{"formula": "AuScS2", "sg": "R-3m", "xc": "DFT (r2SCAN)", "E_f [eV atom⁻¹]": -1.39}
{"formula": "Li3 O4 Ru1", "sg": "#13", "xc": "DFT (r2SCAN)", "E_f [eV atom⁻¹]": -1.81}
{"formula": "P2TeSe6", "sg": "R3", "xc": "r2SCAN+rVV10", "E_f [eV atom⁻¹]": -0.07}
{"formula": "Co1 S1 Sn1", "sg": "#31", "xc": "DFT (r2SCAN)", "E_f [eV atom⁻¹]": -0.31}